Simulation summary

With PET-OMAD-S (machine-learned potential), we obtain for InAl2P2N [Imm2] a ΔHf of -0.5 eV/atom. Calculations on MgAl4As4Se [R3m] with r2SCAN yield an effective mass of electrons of 0.34 m0. With HSE06, we obtain for IrGeTe4 [P-1] a cell volume per atom of 26 Å3/atom. With LDA (VWN), we obtain for KSnBr3 [R3c] a calculated band-gap energy of 1.3 eV. With r2SCAN+rVV10, we obtain for CsRb2BiF6 [R3] a calculated band-gap energy of 5.2 eV. With GLLB-SC, we obtain for MgCN2 [R-3m] (+2% [0001] uniaxial strain) a calculated Eg (direct) of 6.987 eV. With MACE-MPA-0 (machine-learned potential), we obtain for ordered Ba0.5Sr0.5In0.25Ga0.75Al [I4mm] (+3% [110]/[001] shear strain) a strain energy per atom of 1.593 meV/atom and a shearing stress (τ) of 0.602 GPa. With r2SCAN, we obtain for Mg4TeO3 [P6_3mc] a cell volume per atom of 16 Å3/atom.